When L21 GdCu2In is calculated with r2SCAN (remark: without LO-TO splitting), the maximum zone-center phonon frequency (no LO-TO splitting) is 158 cm⁻¹.
When monoclinic WAlO4 (C2/m, no. 12) (-0.5% isotropic strain within the (010) plane) is calculated with HSE06, the wavenumber of the lowest-lying optical phonon at the Brillouin zone centre (negative if imaginary) is 158.2 cm⁻¹.
When hexagonal TiB2 (-2.25% axial strain along [11-20] at fixed cross-section) is calculated with HSE06, the near-Fermi-level density of states (DOS, window half-width ≈ 0.2 eV) is 0.098 states/eV per atom, the strain energy E_s is 9.692 meV atom⁻¹ and the tension-positive uniaxial stress is -16.86 GPa.
When hcp Ag (+6.75% shear, axes [0001] and [11-20]) is calculated with r2SCAN, the near-Fermi-level density of states (DOS, window half-width ≈ 0.2 eV) is 0.267 states/eV per atom, the mean Fermi velocity ⟨v_F⟩ is 14.02 10⁵ m/s, the strain energy E_s is 5.723 meV atom⁻¹ and the tangential stress is 1.564 GPa.
When monoclinic FrGaS2 (C2/c, no. 15) is calculated with r2SCAN, the conduction-band effective mass is 0.29 mₑ.
We ran r2SCAN+SOC on tetragonal AgCu2I4 (P-42m, no. 111) and found that its near-Fermi-level density of states (DOS, window half-width ≈ 0.2 eV) is 0.669 states/eV per atom.
When tetragonal Y2Ag3 (I4/mmm, no. 139) is calculated with r2SCAN, the formation energy from the elements is -0.3 eV atom⁻¹.
We ran HSE06 on tetragonal ScHfS (P4/nmm, no. 129) and found that its average volume per atom is 20 Å^3/atom.
When hexagonal CuAg4In3 (P-6m2, no. 187) (using the AuAg4In3 cell parameters) is calculated with MS-B86bl (remark: doubtful), the near-Fermi-level density of states (DOS, window half-width ≈ 0.2 eV) is 0.383 states/eV per atom.
When trigonal VSnTaS6 (P3m1, no. 156) is calculated with HSE06, the computed bandgap energy is 0.0 eV.
We ran PBEsol on monoclinic Cu2Ga2Te3S (C2, no. 5) and found that its average volume per atom is 24 Å^3/atom.
We ran PET-OMat-S (machine-learned potential) on rhombohedral CdGa2Se2 (R-3m, no. 166) and found that its formation energy from the elements is -0.4 eV atom⁻¹.